Computed values

Calculations on Mo(PhEt)2 adsorbed on Mo(110) (PhEt: ethylbenzene) with rev-vdW-DF2 yield a shortest C–Mo bond length between adsorbate and surface of 2.24 angstrom, a longest C–C bond in the adsorbed species of 1.53 angstrom and a r_max(Mo–C), adsorbate-internal bonds of 2.48 angstrom.